## Mg3HfNi4 (space group P4/mmm), (110) surface, 8.7 Å film
GAM results
DOS within ~0.2 eV of EF: 0.602 states/eV per atom

## FeRh2In (space group Fm-3m, no. 225), (110) surface, 8.7 Å thin film
vdW-DF-cx results
net magnetization: 1.1 μB per atom

## Fe10SnPb (space group C2/m, no. 12)
PBEsol+DMFT results
max. long-lived d moment (PM state): 2.304 μ_B
max. instantaneous d moment: 2.581 μ_B

## Ca5Pt2 (space group C2/c, no. 15), (001) surface, 7.5 Å thin film
r²SCAN+SOC results
DOS within ~0.2 eV of EF: 0.519 states/eV per atom

## Ge2Si (space group P21), (100) surface, 11.7 Å film, hydrogen-capped
DFT-PBEsol results
E_surf with the bulk solid and H2 molecules as reference states: 0.354 J/m2

## MgBeSi2As2P2 (space group C2, no. 5)
DFT-HSE06 results
electron effective mass: 0.36 mₑ

## Sc4PS4 (space group I4/m, no. 87), neutral Sc monovacancy, relative to the pure elements, supercell of 36 atoms
PET-OMAD-S (machine-learned potential) results
energy of formation: 3.9 eV

## Sr3SbBr3 (space group Pm-3m, no. 221), neutral Sr monovacancy, relative to the pure elements, supercell of 28 atoms
DFT-HSE06 results
remark: doubtful: it includes the strain energy of another functional's geometry
energy of formation: 5.1 eV

## Zr2TiAl3 (space group P6_3/mmc, no. 194)
DFT-r2SCAN results
a-axis length: 5.414 Å
unit-cell edge length c: 8.701 Å
D_calc: 4.681 g/cm³
average nearest-neighbour interatomic distance: 2.780 Å
min. internuclear distance: 2.633 Å

## Ag5In2Sn2 (space group P-1, no. 2), (010) surface, 10.1 Å thin film
DFT-r2SCAN results
remark: doubtful: it includes the strain energy of another functional's geometry
surface energy per unit area: 0.5 J/m2

## FrLuSe2 (space group R-3m, no. 166)
DFT-PBEsol results
elastic stiffness c13: 23.81 GPa
elastic stiffness c33: 85.56 GPa
elastic stiffness c44: 25.65 GPa
ν_VRH: 0.245
polycrystalline P-wave velocity: 3.117 km s⁻¹
polycrystalline transverse sound velocity: 1.812 km s⁻¹

## CeRu2Ge2 (space group I4/mmm, no. 139), neutral Ce monovacancy, simulation box of 25 atoms
BEEF-vdW results
DOS within ~0.4 eV of EF: 1.260 states/eV per atom
DOS spin polarization near EF: 46.31 %
total spin magnetic moment of the cell: 3.152 μ_B
largest on-site spin moment: 0.737 μ_B